Computed values

Formula, Symmetry, Case, Functional, Remark, Density of states within about 0.4 eV of the Fermi level [states/eV per atom]
Zr2CS MAX phase, P63/mmc, "neutral C vacancy, 32-atom cell", DFT (PBEsol), "doubtful: the average over energy may be far from the value at the Fermi level itself, and can even change the other way", 0.337
BaMg2AuZn intermetallic, I4mm, "neutral Ba vacancy, 25-atom simulation cell", LAK, -, 0.586